Within r2SCAN on r2SCAN+rVV10 geometries, Gd substituting for Zr at the 180° domain wall on (100) in ferroelectric orthorhombic (Pca2_1) ZrO₂ (tetragonal order parameter of equal sign on both sides, polar layers in registry, charge q = -1, defect at (0, 0, 0) referred to the nonpolar parent cell, 51 Å² of wall per defect, wall moves by O shifting within its tetrahedral cation cage) (remark: not checked against measurements; the fixed cell favours places midway through a step; depends on the cell's width; no true barrier, as the top lies below an end in this method; uncorrected for its images' field, which can attract the wall) is found to have a ΔE‡ of the domain-wall step through the defect, easier direction of -0.002 eV and a barrier to the wall stepping through the defect in the less favorable direction of -0.001 eV.

Within r2SCAN+rVV10, a 3-atom Mg cluster on bare rutile TiO2(110) (lowest flat-lying form) (remark: depends on the slab's thickness) is found to have a minimum Mg–Mg distance within the cluster of 2.93 Å, a nearest-neighbor distance to a surface O atom of 1.97 Å, a Q_Bader of the cluster of 3.85 e, a Hirshfeld net spin population N↑ − N↓ of the cluster of 0.0 μB and a cluster/support interaction energy with the isolated cluster kept at its adsorbed geometry (positive for attraction) of 7.12 eV.